Computed values

In for Si in plane 2 (site 4, with 1 Ti and 4 Si as neighbours) at a contact of amorphous Ti0.50Si0.50 on Si, sample 19 by HSE06 + SOC → ΔE$_{seg}$ (bulk reference) -1.27 eV, change in electron Schottky barrier height 0.345 eV
aluminum interstitial at site 2 (1 Mo and 5 Si neighbours) in an amorphous Mo$_{0.33}$Si$_{0.67}$ contact layer on silicon (sample 3) by HSE06 (VASP, unrelaxed) → ΔE$_{seg}$ (bulk reference) -0.253 eV, change in electron Schottky barrier height -0.426 eV
Si-site As at the junction of amorphous Ti$_{0.62}$Si$_{0.38}$ with Si (sample no. 2, layer 2, site no. 4, local environment: 1 Ti, 4 Si) by HSE06 + SOC → ΔE$_{seg}$ (bulk reference) -0.432 eV, change in electron Schottky barrier height 0.00935 eV
S for Ge in the film (site 3, with 4 Ti and 3 Si as neighbours) at a contact of amorphous Ti0.50(Si,Ge)0.50 on Si0.5Ge0.5, wide sample 3 by HSE06 + SOC → ΔE$_{seg}$ (bulk reference) -2.30 eV, change in electron Schottky barrier height -0.0468 eV
a-Ti$_{0.33}$Si$_{0.67}$/Si (contact sample 3, dopant: P_Si, plane 4, site 1, NN: 4 Si) by r2SCAN (VASP, relaxed, k points: 4) → ΔE$_{seg}$ (bulk reference) -0.454 eV, change in electron Schottky barrier height -0.874 eV, change in volume relative to the undoped structure -2.12 Å3
Se for Si in plane 2 (site 4, with 2 Ti and 3 Si as neighbours) at a contact of amorphous Ti0.50Si0.50 on Si, sample 23 by HSE06 + SOC → ΔE$_{seg}$ (bulk reference) -1.93 eV, change in electron Schottky barrier height -0.239 eV
carbon interstitial at site 1 (2 Ti and 2 Si neighbours) in an amorphous Ti$_{0.33}$Si$_{0.67}$ contact layer on silicon (sample 1) by PET-MAD (a learned potential, unrelaxed) → ΔE$_{seg}$ (bulk reference) 0.0556 eV
P for Si in plane 3 (site 1, with 3 Ge and 1 Si as neighbours) at a contact of amorphous Ti0.50(Si,Ge)0.50 on Si0.5Ge0.5, sample 4 by r2SCAN (VASP, relaxed) → ΔE$_{seg}$ (bulk reference) -0.501 eV, change in electron Schottky barrier height -0.272 eV, change in volume relative to the undoped structure 6.44 Å3
substitutional B on Si site 2 (4 Ti and 4 Si neighbors) in the film of the amorphous Ti$_{0.50}$Si$_{0.50}$/Si contact (sample 3) by r2SCAN (VASP, relaxed) → ΔE$_{seg}$ (bulk reference) -0.193 eV, change in electron Schottky barrier height 0.0595 eV, change in volume relative to the undoped structure -5.38 Å3
substitutional Sb on Ge site 4 of plane 3, with 2 Ge and 2 Si nearest neighbors, in sample 1 of an amorphous Ti$_{0.33}$(Si,Ge)0.67 contact to Si$_{0.5}$Ge$_{0.5}$ by r2SCAN (VASP, relaxed, spin orbit: False) → ΔE$_{seg}$ (bulk reference) -0.534 eV, change in electron Schottky barrier height -0.841 eV, change in volume relative to the undoped structure 7.58 Å3
boron replacing silicon at site 1 (surrounded by 2 Ge and 2 Si) in atomic layer 3 of sample 1 of an amorphous Ti$_{0.50}$(Si,Ge)0.50 contact on Si$_{0.5}$Ge$_{0.5}$ by r2SCAN (VASP, relaxed) → ΔE$_{seg}$ (bulk reference) -0.333 eV, change in electron Schottky barrier height 0.586 eV, change in volume relative to the undoped structure -10.6 Å3
a-Ni$_{0.50}$Si$_{0.50}$/Si (contact sample 1, dopant: B_Si, plane 4, site 1, NN: 4 Si) by r2SCAN (VASP, relaxed) → ΔE$_{seg}$ (bulk reference) -0.424 eV, change in electron Schottky barrier height 0.598 eV, change in volume relative to the undoped structure -10.2 Å3
Si-site In at the junction of amorphous Mo$_{0.33}$Si$_{0.67}$ with Si (sample no. 2, layer 1, site no. 3, local environment: 2 Mo, 3 Si) by PET-MAD (a learned potential, unrelaxed) → ΔE$_{seg}$ (bulk reference) 0.111 eV
tin replacing silicon at site 1 (surrounded by 1 Ge and 3 Si) in atomic layer 2 of sample 13 of an amorphous Ti$_{0.50}$(Si,Ge)0.50 contact on Si$_{0.5}$Ge$_{0.5}$ by r2SCAN (VASP, relaxed, force limit: 0.01, spin orbit: False) → ΔE$_{seg}$ (bulk reference) 0.0358 eV, change in electron Schottky barrier height 0.00728 eV, change in volume relative to the undoped structure 7.21 Å3
indium dopant replacing silicon at site 3 of plane 2, next to 1 Ti, 1 Ge and 3 Si atoms, at the interface between Si$_{0.5}$Ge$_{0.5}$ and amorphous Ti$_{0.50}$(Si,Ge)0.50 (sample 10) by r2SCAN (our DFT code, unrelaxed, spin orbit: False) → ΔE$_{seg}$ (bulk reference) -0.38 eV, change in electron Schottky barrier height 0.153 eV
substitutional As on Ge site 3 of plane 3, with 1 Ge and 3 Si nearest neighbors, in sample 11 of an amorphous Ti$_{0.50}$(Si,Ge)0.50 contact to Si$_{0.5}$Ge$_{0.5}$ by PET-MAD (a learned potential, unrelaxed) → ΔE$_{seg}$ (bulk reference) -0.105 eV
Si-site S at the junction of amorphous Ti$_{0.62}$Si$_{0.38}$ with Si (sample no. 2, layer 1, site no. 1, local environment: 2 Ti, 5 Si) by HSE06 + SOC → ΔE$_{seg}$ (bulk reference) -1.59 eV, change in electron Schottky barrier height 0.0164 eV
gallium replacing silicon at site 1 (surrounded by 1 Ge and 3 Si) in atomic layer 3 of sample 3 of an amorphous Ti$_{0.33}$(Si,Ge)0.67 contact on Si$_{0.5}$Ge$_{0.5}$ by HSE06 + SOC → ΔE$_{seg}$ (bulk reference) 0.00250 eV, change in electron Schottky barrier height 0.709 eV
Si-site Sb at the junction of amorphous Ti$_{0.50}$Si$_{0.50}$ with Si (sample no. 23, layer 2, site no. 4, local environment: 2 Ti, 3 Si) by r2SCAN (VASP, relaxed, force limit: 0.01) → ΔE$_{seg}$ (bulk reference) -1.45 eV, change in electron Schottky barrier height -0.224 eV, change in volume relative to the undoped structure 8.19 Å3
Se_Ge defect with 5 Ti, 2 Ge and 1 Si neighbours in amorphous Ti$_{0.50}$(Si,Ge)0.50 at its contact with the Si$_{0.5}$Ge$_{0.5}$ substrate (site 33, wide sample 9) by r2SCAN (VASP, relaxed) → ΔE$_{seg}$ (bulk reference) -2.24 eV, change in electron Schottky barrier height 0.00889 eV, change in volume relative to the undoped structure 7.38 Å3
Si-site In at the junction of amorphous Hf$_{0.50}$Si$_{0.50}$ with Si (sample no. 4, layer 2, site no. 4, local environment: 1 Hf, 4 Si) by HSE06 + SOC → ΔE$_{seg}$ (bulk reference) -1.93 eV, change in electron Schottky barrier height 0.215 eV
a-Ni$_{0.50}$Si$_{0.50}$/Si (contact sample 1, dopant: Sb_Si, plane 4, site 1, NN: 4 Si) by r2SCAN (VASP, relaxed) → ΔE$_{seg}$ (bulk reference) -0.37 eV, change in electron Schottky barrier height -0.722 eV, change in volume relative to the undoped structure 7.24 Å3
Ga for Si in plane 2 (site 3, with 4 Si as neighbours) at a contact of amorphous Ti0.50Si0.50 on Si, sample 22 by r2SCAN (VASP, relaxed, k points: 4) → ΔE$_{seg}$ (bulk reference) -0.54 eV, change in electron Schottky barrier height 0.369 eV, change in volume relative to the undoped structure 1.89 Å3
P for Si in plane 3 (site 1, with 4 Si as neighbours) at a contact of amorphous Co0.50Si0.50 on Si, sample 3 by r2SCAN (VASP, relaxed) → ΔE$_{seg}$ (bulk reference) -0.717 eV, change in electron Schottky barrier height -0.662 eV, change in volume relative to the undoped structure -1.70 Å3